[r2SCAN with HSE06 band edges] anatase TiO2, interstitial Au atom (remark: further charges may be stable): classical activation barrier to radiationless hole capture at a centre of charge +1 = 0.37 eV
[DFT-r2SCAN] KIrF5 [C2/c]: magnitude of the Ir spin magnetic moment with spin-orbit coupling = 0.37 μ_B
[DFT-r2SCAN] Y2RhIr3 [R-3m]: Ir NQCC (absolute value) = 407 MHz, highest pure quadrupole resonance frequency of iridium = 204 MHz
[r2SCAN with HSE06 band edges] BaWTeO5F2 [P21/c], W on the Te site: emission linewidth at 300 K for hole capture by the +1 charge state = 0.69 eV
[r2SCAN with HSE06 band edges] baddeleyite-type NbON [P21/c], Nb interstitial (remark: further charges may be stable): charge-state transition level (4+/5+) referenced to the VBM = 1.18 eV, charge-state transition level (4+/5+) under the CBM = 1.58 eV, charge-state transition level (3+/4+) referenced to the VBM = 1.42 eV, charge-state transition level (3+/4+) under the CBM = 1.34 eV, charge-state transition level (2+/3+) referenced to the VBM = 1.93 eV, charge-state transition level (2+/3+) under the CBM = 0.84 eV
[r2SCAN+rVV10] antimony (0001)/B-terminated molybdenum diboride (0001) (rhombohedral molybdenum diboride type) interface: Wad (capped at 2γ_metal) = 0.42 J/m^2
[DFT-r2SCAN] La4PdPt [P4/mcc]: magnetization M = 0.00 Bohr magnetons per atom
[DFT-r2SCAN] Er3Si5 on ZnO(000-1): energy per unit interface area = -4.18 J/m^2
[DFT-r2SCAN] CaHgSi [Cmcm]: principal EFG component Vzz at the Hg site = -11.8 ×10²¹ V/m², EFG asymmetry (Hg) = 0.81
[r2SCAN+U] Co3MnO8 [P63mc]: magnetization M = 0.00 Bohr magnetons per atom
[DFT-r2SCAN] BaAuSF [Cmme]: principal EFG component Vzz at the Au site = -42.8 ×10²¹ V/m², EFG asymmetry (Au) = 0.66
[r2SCAN with HSE06 band edges] BaBiSbO6 [P-31c], W-for-Sb substitution, in equilibrium with the phases into which the crystal would decompose: defect formation energy of the +1 charge state for EF at the valence band edge = -1.04 eV
[DFT-r2SCAN] NiPt2Au [R-3m]: principal EFG component Vzz at the Au site = 5.02 ×10²¹ V/m², EFG asymmetry (Au) = 0.00, Au NQCC (absolute value) = 66.3 MHz, highest pure quadrupole resonance frequency of gold = 33.2 MHz
[r2SCAN+rVV10 with HSE06 band edges] I-43d Bi4Ge3O12(100) on P4/nmm BaHBr(001) (remark: this method missed its lab check): ΔEc (film relative to the substrate) = -1.00 eV
[r2SCAN+rVV10] Pm-3m CoAl(110) on Im-3m Cr(110): work of separation per unit area = 5.20 J/m^2
[r2SCAN+rVV10 shifted to the HSE06 gap] BaBr4 [P-1]: constringence = 8.1